Computed values

r²SCAN+rVV10 gives AlMe2Cl adsorbed on bare rutile GeO2(110) (intact molecule, surface coverage 0.93 nm^-2) (remark: at best metastable, as a reacted form is lower in r2SCAN+rVV10) a shortest bond length between an Cl atom of the adsorbate and an Ge atom of the surface of 2.34 angstrom, a shortest bond length between an Al atom of the adsorbate and an O atom of the surface of 1.86 angstrom and a largest-magnitude change in Al-Cl bond length on adsorption (signed) of 0.290 angstrom.